First-principles data

When KInP (P-1) is calculated with BEEF-vdW, the directionally averaged hole effective mass (harmonic mean) is 0.961 m_0.
We ran r²SCAN+rVV10 on CoTeI (C2/m) and found that its directionally averaged hole effective mass (harmonic mean) is 1.122 m_0.
When BeHg3S4 (P-43m) is calculated with DFT (r2SCAN), the directionally averaged hole effective mass (harmonic mean) is 0.885 m_0, the Voigt–Reuss–Hill shear modulus is 22.56 GPa, the E_VRH is 60.83 GPa, the stiffness matrix element C11 is 85.31 GPa, the stiffness matrix element C12 is 57.51 GPa and the stiffness matrix element C44 is 31.22 GPa.
When MgBeSn2P4 (I-4) is calculated with DFT (PBEsol), the directionally averaged hole effective mass (harmonic mean) is 0.244 m_0, the Voigt–Reuss–Hill shear modulus is 35.40 GPa, the E_VRH is 90.66 GPa, the stiffness matrix element C11 is 96.55 GPa, the stiffness matrix element C12 is 53.62 GPa and the stiffness matrix element C13 is 52.90 GPa.